Calculated properties

Q: What does vdW-DF-C09 give for K4CdZnSn2 (space group Cm) (remark: doubtful: it includes the strain energy of another functional's geometry)?
A: The energy relative to the C2/m ordering with 100% unlike pairs is 0.643 meV atom⁻¹.

Q: What does DFT (LDA) give for Sn₂WS₆ (space group #12) (+2% uniaxial deformation along [010])?
A: The density of electronic states g(E) within roughly 0.2 eV on either side of the Fermi level is 0.478 states/eV per atom.

Q: What does optPBE-vdW give for Al₄RuCo₅WTi (space group #47)?
A: The total magnetic moment per atom is 0.21 μB per atom.

Q: What does DFT-HSE06 give for SrLa2SnO6 (space group R3) (R3 order with 67% unlike pairs) (remark: doubtful: a label or description may not fit the structure that was computed)?
A: The lattice constant a is 6.097 angstrom, the c-axis length is 14.48 angstrom, the density is 6.200 g/cm³ and the ⟨d_NN⟩ is 2.180 angstrom.

Q: What does DFT-PBEsol give for Fe₂CrCSn (space group #123)?
A: The elastic stiffness coefficient c13 is 113.1 GPa, the elastic stiffness coefficient c33 is 482.1 GPa, the elastic stiffness coefficient c44 is 98.31 GPa, the maximum local spin moment is 1.229 μB, the orbital moment of the most magnetic element is 0.009 μB and the Hill-averaged Poisson ratio is 0.261.

Task: estimate the DFT-r2SCAN result for ZnHgPbSe₃ (space group #156).
Answer: ΔE_f -0.45 eV atom⁻¹

Task: estimate the MACE-MPA-0 (machine-learned potential) result for Ni₃CoV₃Si₅ (space group #160).
Answer: volume 13.5 Å^3/atom

Q: What does MACE-MPA-0 (machine-learned potential) give for Cs2LiCrH6 (space group P-3m1)?
A: The Voigt–Reuss–Hill shear modulus is 6.93 GPa, the Young's modulus (Voigt–Reuss–Hill average) is 18.29 GPa, the elastic stiffness coefficient c11 is 25.03 GPa, the elastic stiffness coefficient c12 is 16.53 GPa, the elastic stiffness coefficient c13 is 2.67 GPa and the elastic stiffness coefficient c33 is 63.01 GPa.

Q: What does PET-OMat-S (machine-learned potential) give for NbW4Cr5 (space group P4/mmm)?
A: The volume is 14.1 Å^3/atom.

Q: What does r²SCAN+SOC give for Ga₄CuIr₃La₂ (space group #115) (ε_biax = +2% in the (110) plane, all other strains zero)?
A: The density of electronic states g(E) within roughly 0.2 eV on either side of the Fermi level is 0.685 states/eV per atom.

Q: What does DFT-r2SCAN give for Pt7In (space group Fm-3m)?
A: The ΔE_f is -0.21 eV atom⁻¹.

Q: What does DFT-PBEsol give for Cu₂SiSe₃ (space group #9) (ε_biax = -2.4% in the (010) plane, all other strains zero)?
A: The hole effective mass (harmonic mean over directions) is 0.195 m_0, the strain-induced change in total energy is 13.52 meV atom⁻¹ and the half-trace of the in-plane stress tensor (compression negative) is -4.559 GPa.